Computed values

| crystal | space group | method | remark | result |
|---|---|---|---|---|
| rubidium potassium telluride Rb5KTe3 | C2/c | r²SCAN+rVV10 | - | Vzz(K) -0.087 ×10²¹ V/m²; asymmetry parameter of the electric field gradient at K 0.04; K quadrupolar coupling constant CQ (absolute value) 0.126 MHz; highest-frequency K NQR line 0.063 MHz |
| Mg2Pd4Ga3 | C2/m | r²SCAN | - | first-neighbor distance r(Pd–Ga) 2.52 Å; first-neighbor distance r(Mg–Pd) 2.68 Å |
| Ir-Cu-Zn compound IrCu3Zn4 | Pmma | r²SCAN | - | occupation n_5d per Ir atom 8.6; Ir 5d-band center vs. EF (occupied states) -2.74 eV; occupation n_3d per Cu atom 9.8; Cu 3d-band center vs. EF (occupied states) -3.41 eV; occupation n_3d per Zn atom 10; Zn 3d-band center vs. EF (occupied states) -7.68 eV |
| Er4(Te4O10)(SO4)4 | P-1 | r²SCAN | - | first-neighbor distance r(S–O) 1.47 Å; first-neighbor distance r(Te–O) 1.81 Å; first-neighbor distance r(Er–O) 2.11 Å |
| bismuth tin telluride BiSn2Te4 | Fdd2 | r²SCAN+rVV10 | - | Vzz(Bi) -5.27 ×10²¹ V/m²; asymmetry parameter of the electric field gradient at Bi 0.04; Bi quadrupolar coupling constant CQ (absolute value) 53.8 MHz; highest-frequency Bi NQR line 8.97 MHz; Vzz(Sn) 1.69 ×10²¹ V/m²; asymmetry parameter of the electric field gradient at Sn 0.73 |
| K3Sr(CO3)(PO4) | P2_1/m | r²SCAN | - | ΔEf -2.4 eV atom⁻¹ |
| BaCaIrGa | R3m | r²SCAN+rVV10 | - | density of states at the Fermi level 0.60 per eV per atom |
| K2Zn2TeO6 | C2/m | r²SCAN | - | first-neighbor distance r(Te–O) 1.95 Å; first-neighbor distance r(Zn–O) 2.11 Å; first-neighbor distance r(K–O) 2.68 Å |
| niobium germanide Nb2Ge | I4/mmm | r²SCAN | - | ⟨V_Bader⟩(Nb) 15.8 Å³; ⟨V_Bader⟩(Ge) 20.0 Å³ |
| potassium lithium cerium oxide K2Li2CeO4 | C2/m | r²SCAN | - | ΔE(VB1–VB2) 0.04 eV |
| C17H17N3O | P2_1 | r²SCAN+rVV10 | - | ΔE_hull 202 meV atom⁻¹; cohesive energy Ec 5.00 eV atom⁻¹; calculated density 1.38 g/cm^3 |
| Tm-Cu-Sn compound TmCuSn | P6_3/mmc | r²SCAN | metallic, and in good metals electrons carry most of the heat | K/μ 1.70; speed of longitudinal sound waves 4.03 km s⁻¹; transverse elastic wave velocity vt 2.31 km s⁻¹; mean sound speed 2.57 km s⁻¹; Debye temp. 278 K; minimum phonon thermal conductivity 0.63 W/(m K) |
| Au2HfIn | Fm-3m | r²SCAN | - | ΔEf -0.4 eV atom⁻¹ |
| C4H17B11 | P2_1/m | HSE | - | theoretical minimum vertical gap between the valence and conduction bands 4.34 eV; theoretical band gap in the presence of spin-orbit coupling 4.34 eV |
| cesium gold fluoride CsAuF3 | C2/m | r²SCAN | - | occupation n_5p per Cs atom 6.0; barycentre of the filled part of the Cs 5p band referenced to the valence band edge Ev -6.87 eV; occupation n_5d per Au atom 9.1; barycentre of the filled part of the Au 5d band referenced to the valence band edge Ev -2.51 eV; occupation n_2p per F atom 5.6; barycentre of the filled part of the F 2p band referenced to the valence band edge Ev -3.99 eV |
| potassium sodium copper bromide KNaCuBr4 | P-1 | r²SCAN+rVV10 | - | hole effective mass at 9° from [01−1] 5.7 mₑ; hole effective mass at 10° from [011] 12 mₑ; hole effective mass mh* at 9° from [100] 26 mₑ |